{"compound": "WMoS2Te2", "space_group": "Pm", "system": "neutral antisite W on the Mo sublattice (site 1 of 2), 24 atoms/cell", "method": "r²SCAN+rVV10", "calculated largest energy gap near the Fermi level [eV]": 0.697, "calculated gap between the highest occupied and lowest unoccupied levels [eV]": 0.697}
{"compound": "Sr2MgAg3Bi4", "space_group": "C222", "system": "Ca-on-Sr substitution, 1 in every 6 substituted", "method": "HSE06", "DOS within ~0.4 eV of E_F [states/eV per atom]": 0.123}
{"compound": "CuSn2GaO4", "space_group": "C2/m", "system": "(100) surface plane, 11.3 Å thick film", "method": "SevenNet-l3i5 (machine-learned potential)", "surface energy γ [J m-2]": 0.21}
{"compound": "Cd3Zn4SSe6", "space_group": "Cm", "system": "In-on-Cd substitution (site 1 of 3), dopant: In, 16.7%", "method": "r2SCAN", "calculated largest energy gap near the Fermi level [eV]": 1.119, "calculated gap between the highest occupied and lowest unoccupied levels [eV]": 0.000}